formula  symmetry  theory  volume at 300 K with vibrations by r2SCAN [Å³ per atom]
Y3Ni4Ga4  Immm, No. 71  r²SCAN, at 300 K with vibrations  17.22